Calculated properties

Q: What does RPBE give for a two-dimensional crystal of VS$_{2}$ (uniaxial strain ε$_{yy}$ = +3%, y in-plane and ⊥ shortest lattice vector)?
A: The calculated E$_{gap}$ is 0.0 eV.